Within optB88-vdW//rev-vdW-DF2, CH3NH2* → CH3NH* + H* on θ-CuAl2(101) (Al/Cu-terminated) (remark: not checked against measurements) is found to have a reaction energy at infinite separation of the adsorbed species of -0.31 eV.
the reaction Hf(cyclo[C(CH2)CHCHCHCH])* → Hf* + cyclo[C(CH2)CHCHCHCH]* on Hf/N-terminated HfN(100) was studied in r2SCAN+rVV10//rev-vdW-DF2 (remark: this method puts whole depositions too far uphill), where its reaction energy at infinite separation of the adsorbed species equals 1.00 eV.
Within r2SCAN+rVV10, the etch step *Ru + *F → RuF(g) (the Ru is an adatom, and takes F from the terrace) on Ru(10-10) + 1.1 F nm⁻² (terrace) (surface unit cell of 0.92 nm²) (remark: not checked against measurements; r2SCAN+rVV10's magnetism here may be an artefact) is found to have a reaction energy to the adsorbed products, before desorption of 0.05 eV and a reaction energy to the adsorbed product in its most stable configuration found of -0.30 eV.
Within HSE06-D3(BJ)//r2SCAN+rVV10 with a ωB97M-V cluster correction, the etch step (*Si)Ge(OH)3 + H2O(g) + H2O(g) → *SiH + Ge(OH)4(g) + H2O(g) (H2O breaking the last Ge-Si back bond, with a second H2O as the proton's relay; once the site has reacted with 2 H2O) on Si0.5Ge0.5(100)-2×1 with one H saturating the dangling bond of each dimer atom (at the germanium atom originally bound to oxygen at 1.78, 1.79 and 1.80 Å and to silicon at 2.39 Å, with the 2.39 Å bond being cleaved, 1.22 nm² slab model) (remark: not checked against measurements; may include the relief of strain in an etched pit; one random arrangement of the alloy) is found to have a reaction energy ΔEr (free reactants → free products) of 0.13 eV, a ΔE (separated reactants → adsorbed products) of -0.80 eV and a combined desorption energy of the two volatile products of 0.93 eV.
Within optB88-vdW//rev-vdW-DF2, the dissociation of adsorbed Al(C2H5)(acac) into adsorbed Al(C2H5) and adsorbed acac on Al/Ru-terminated RuAl(110) (acac: acetylacetonate) (remark: this method puts whole depositions too far uphill) is found to have a reaction energy at infinite separation of the adsorbed species of 0.59 eV.
Within r2SCAN+rVV10//rev-vdW-DF2, the reaction iPr-amd* → CH3CH(CH3)NCCH3* + CH3CH(CH3)N* on Al/Cu-terminated η2-CuAl(001) (axes b < c < a) (iPr-amd: N,N'-diisopropylacetamidinate) (remark: not checked against measurements) is found to have a reaction energy at infinite separation of the adsorbed species of 0.15 eV.
Within optB88-vdW//rev-vdW-DF2, the surface reaction Al(CH2CHCH2)(C2H5)_ads → Al(C2H5)_ads + CH2CHCH2_ads on Ni2Al3(10-11), Al termination (remark: this method puts whole depositions too far uphill) is found to have a reaction energy at infinite separation of the adsorbed species of -0.58 eV.
the reaction MoI2* + H* → MoI* + HI* on Mo/Si-terminated tetragonal MoSi2(110) was studied in r2SCAN+rVV10//rev-vdW-DF2 (remark: this method puts whole depositions too far uphill), where its reaction energy at infinite separation of the adsorbed species equals 1.97 eV.
The etch step (*N)3SiF + Cl(g) → (*N)2SiClF + *N• (Cl• breaking the Si-N back bond, from the Si side) on amorphous Si3N4 with surface concentrations [F] = 4.3 nm⁻² and [NH] = 4.3 nm⁻² (pre-reaction Si–F 1.58 Å, Si–N 1.73/1.77/1.80 Å at the reacting Si, 1.80 Å bond cleaved, 1.16 nm² in-plane cell) was studied in rev-vdW-DF2//r2SCAN+rVV10 (remark: not checked against measurements; its edge-sharing tetrahedra may be unusually reactive; one patch of a glass that a learned potential made; one site of one small amorphous model; the surface is metastable, as it has a lower form; without the halogen atom's spin-orbit coupling), where its E_rxn (product minus isolated reactants) equals -1.32 eV.
the H-transfer step from adsorbed CH3CCH to the Rh(100) surface, CH3CCH* → CH2CCH* + H* was studied in rev-vdW-DF2 (remark: not checked against measurements), where its reaction energy at infinite separation of the adsorbed species equals 0.02 eV.
the reaction NH2* + O* → NH* + OH* on Si-terminated HfSi(210) (axes b < c < a) was studied in RPBE//rev-vdW-DF2 (remark: not checked against measurements), where its reaction energy at infinite separation of the adsorbed species equals 0.04 eV.
the reaction Ni(acac)2* + H* → Ni(acac)* + Hacac* on Ni/Si-terminated NiSi(010) (axes b < a < c) (Hacac: acetylacetone (enol), acac: acetylacetonate) was studied in r2SCAN+rVV10//rev-vdW-DF2 (remark: this method puts whole depositions too far uphill), where its reaction energy at infinite separation of the adsorbed species equals -0.65 eV.
The etch step (*O)SiF3 + HCl(g) + NH3(g) → *OH + NH3(g) + SiClF3(g) (HCl breaking the last Si-O back bond, with NH3 as the proton's relay; once the site has reacted with 1 HF) on geminal-silanol-terminated α-quartz SiO2(0001) (9.7 OH nm⁻²) (1.44 nm² supercell) was studied in HSE06-D3(BJ)//r2SCAN+rVV10 (remark: not checked against measurements), where its reaction energy ΔEr (free reactants → free products) equals 0.25 eV, its ΔE (separated reactants → adsorbed products) equals -0.21 eV and its combined desorption energy of the two volatile products equals 0.46 eV.
Within rev-vdW-DF2, the reaction cyclo[C(CH3)CH2CH2CHCH]* → MeCpH* + H* on Ir(100) (MeCpH: 1-methylcyclopentadiene) (remark: not checked against measurements) is found to have a reaction energy at infinite separation of the adsorbed species of -0.87 eV.
Within r2SCAN on r2SCAN+rVV10 geometries, the reaction Al-O + HBr → Al-Br + H-O of one molecule with one Al-O bond in amorphous Al3O3N network (one 1.95 Å Al-O bond singled out for a low TS, attacked Al center bearing 4 O and 1 N, outgoing O attached to 3 Al with its other bonds 109° and 138° from the one that breaks) (remark: the same calculation in r2SCAN+rVV10 missed its lab check on reaction energies; a learned potential made the glass; other bonds change too; the search is unsure in glasses with a metal; the molecule falls apart with no barrier) is found to have a reaction energy relative to the gas-phase molecule and the pristine glass (negative = exothermic) of 1.69 eV.
the surface reaction AlF2* → AlF* + F* on aluminum-terminated D023-ZrAl3(110) was studied in r2SCAN+rVV10//rev-vdW-DF2 (remark: this method puts whole depositions too far uphill), where its reaction energy at infinite separation of the adsorbed species equals 0.28 eV.